Formula & Symmetry & Method & Result & observed \\
\hline
Ti3VSiC2 & Cmcm & DFT (r2SCAN) & density 4.804 g/cm^3; mean nearest-neighbour distance 2.130 Å; unit-cell parameter a 3.155 Å; lattice constant b 10.25 Å; unit-cell parameter c 10.55 Å; average V-site bond length (2 nearest neighbors) 2.031 Å & - \\
ZrTeFI & #160 & r²SCAN+D3(BJ) & density 6.004 g/cm^3; mean nearest-neighbour distance 2.643 Å; unit-cell parameter a 3.939 Å; average F-site bond length (3 nearest neighbors) 2.278 Å & - \\
Ta$_{3}$MoO$_{8}$ & #139 & DFT (r2SCAN) & density 10.39 g/cm^3; mean nearest-neighbour distance 2.145 Å; unit-cell parameter a 4.962 Å; unit-cell parameter c 9.953 Å; average Mo-site bond length (8 nearest neighbors) 2.147 Å & - \\
bcc Ar & Im-3m & HSE06+D3 & density 1.542 g/cm^3; mean nearest-neighbour distance 3.823 Å; unit-cell parameter a 4.415 Å; smallest separation between any argon atom and another atom 3.823 Å & Ar (fcc, Fm-3m): density 1.623 g/cm³ (at triple point) \\